Simulation summary

| compound | symmetry | method | energy relative to the trigonal prismatic (2H) structure [meV/atom] | density of states within about 0.2 eV of the Fermi level [states/eV per atom] | shear modulus (Hill average) [GPa] | Young's modulus (Hill average) [GPa] | Poisson's ratio (Hill average) | experimental value |
|---|---|---|---|---|---|---|---|---|
| tungsten disulfide | P-3m1 | DFT-LDA | 298.7 | 0.382 | 46.73 | 113.9 | 0.219 | WS2 (P63/mmc): Young's modulus 302.4 GPa (monolayer) |